Simulation summary

Q: What does PBEsol ΔSCF on HSE06 geometries give for an O atom (bonded to 2 Si at 1.61 to 1.63 Å with an angle of 166°; 1.6 Å from the defect's centre; 0.4 Å into the amorphous SiO2 from the interface) at a Si dangling bond (backed by two Si and one O) (charge 0; spin moment 1 μB; 0.8 Å into the Si0.75Ge0.25 from the interface) in a stack of film of SiO2 on (001) Si0.75Ge0.25 fully strained to Si (remark: atoms' shifts narrowly missed their lab check; one small model of the interface; the alloy is an ordered stand-in; the mean of any spin-split line)?
A: The ΔBE(O 1s) vs. the interior mean of defect-free amorphous SiO2 is -1.05 eV.

Task: estimate the CCSD(T)//ωB97X-D3(BJ) result for the reaction (CF3)2CHOH(g) + e⁻ → (CF3)2COH⁺(g) + H⁻(g) + e⁻ (parent molecule: hexafluoroisopropanol) (remark: not checked against measurements).
Answer: thermodynamic threshold energy at 0 K 12.12 eV

Task: estimate the r²SCAN + spin-orbit coupling + Boltzmann transport with a constant relaxation time result for orthorhombic RuSc3C4 (space group Immm, No. 71) (r2SCAN structure, axes a < b < c) (remark: the same calculation in r2SCAN missed its lab check on Hall coefficients for a constant mean free path; the lattice has imaginary phonons at 295 K in one or more functionals; the mean Hall coefficient's sign depends on the scattering that is assumed; so anisotropic that a polycrystal's value can lie far from the mean).
Answer: normal Hall coefficient at 295 K (low field along a, negative for n-type conduction) 3.39 ×10⁻¹⁰ m³/C, ordinary Hall coefficient R_0 at 295 K in a weak field parallel to b (negative for electron-like carriers) 9.09 ×10⁻¹⁰ m³/C, low-field ordinary Hall coeff. (295 K, B ∥ c, n-type negative) 2.85 ×10⁻¹⁰ m³/C and low-field ordinary Hall constant at 295 K, averaged over field directions (positive if hole-like) 5.11 ×10⁻¹⁰ m³/C

Q: What does PBEsol ΔSCF on r²SCAN geometries give for an Al atom (bonded to 1 O at 1.83 Å and 6 Ti at 2.71 to 3.16 Å; in the electrode's outer plane) in a stack of amorphous HfO2 between Ti3AlC(001) electrodes (remark: atoms' shifts narrowly missed their lab check; one small model of the interface; the stack's own moments are left out; the frozen core made Al's shifts 12% off in test molecules)?
A: The Al 2p core-level shift (CLS) with respect to the mean line inside the electrode is 0.47 eV, the initial-state Al 2p CLS (vs. electrode interior average) is 0.37 eV and the final-state contribution to the Al 2p core-level shift relative to the mean line inside the electrode is 0.10 eV.

Task: estimate the r²SCAN-D4//ωB97X-D3(BJ) result for the homogeneous gas reaction in which CoCl2 oxidatively adds SiH4 to afford CoH(SiH3)Cl2 (remark: the same calculation in ωB97M-V missed its lab check on transition metals' reaction enthalpies; a species has a lower, rearranged form; a species is a high-lying sextet, not what would really form).
Answer: enthalpy change of the reaction at 298 K 227.7 kJ/mol

Task: estimate the r²SCAN result for monoclinic (P21/c) Hf0.5Zr0.5O2 where Y and Ce occupy 6.25% and 3.12% of the cation sites and compensating vacancies occupy 1.56% of the O sites (stress-free, one quasi-random Zr15Hf14Y2CeO63 cell) (remark: not checked against measurements).
Answer: mean optical dielectric constant 4.68

Task: estimate the r²SCAN+rVV10 result for oxygen-deficient Al-doped rutile TiO2 (4 Ti-site Al and 2 O vacancies in 8 f.u.) (lowest arrangement found, stress-free) (remark: not checked against measurements; the rutile cell is probably only metastable).
Answer: energy relative to 0.5 rutile TiO2 + 0.25 corundum Al2O3 417.0 meV per formula unit

Q: What does HSE06 ΔSCF on r²SCAN+rVV10 geometries give for a C atom (in C2H4O2; bonded to 3 H and C) of reacted acetic acid (inserted into a surface Ge-Si bond) on Si0.5Ge0.5(100) with all dimers as OH–Si–Ge–H, alternating in orientation along the row (coverage 0.82 per nm²) (remark: not checked against measurements; one random arrangement of the alloy; other products may be lower)?
A: The chemical shift ΔE_b of the carbon 1s binding energy relative to carbon bonded to 3 hydrogen atoms and to carbon in AcOH vapour is -2.20 eV.

Q: What does RPBE give for the silicon vacancy defect on the (010)-oriented surface of CrB-type ZrSi terminated by Si atoms (ideal cut, lowest-energy termination) (remark: not checked against measurements)?
A: The effective formation energy E_f,eff at T = 300 °C, referenced to the stoichiometric bulk is 1.45 eV.

Task: estimate the HSE result for Zr(Ge) in α-quartz GeO2 (space group P3121, No. 152).
Answer: nearest-neighbour Zr–O distance, charge state +2 1.87 Å, zirconium displacement from the lattice site in the +2 charge state 1.42 Å, nearest-neighbour Zr–O distance, charge state 0 1.94 Å and zirconium displacement from the lattice site in the 0 charge state 0.13 Å

Q: What does r²SCAN give for an O atom (bonded to 2 In and 1 Ga; 1.60 Å from the defect) at interstitial H (charge +1; as a hydroxyl; nearest metals Ga at 2.5 Å, Ga at 2.7 Å, In at 2.7 Å, In at 2.7 Å and Ga at 2.8 Å) in amorphous In-Ga oxide (In:Ga = 1:1) (remark: such values missed their lab check; a learned potential made the glass)?
A: The C_Q (e²qQ/h) of ¹⁷O is 2.96 MHz and the electric-field-gradient (EFG) asymmetry η is 0.89.

Task: estimate the r²SCAN result for an O atom (bonded to 4 Zn; 3.09 Å from the defect) at an O vacancy (charge 0; the missing O was bonded to 4 Zn; nearest metals Zn at 1.7 Å, Zn at 1.9 Å, Zn at 2.1 Å, Zn at 2.8 Å and Zn at 2.9 Å) in amorphous indium zinc oxide with an atomic In:Zn ratio of 1:5 (remark: not checked against measurements; a learned potential made the glass; it may ionize in a larger cell; with the core hole its sign may differ).
Answer: O 1s binding energy shift without final-state effects, relative to the O average in the defect-free film -0.23 eV and initial-state ΔBE(O 1s) vs. the same atom without the defect 0.08 eV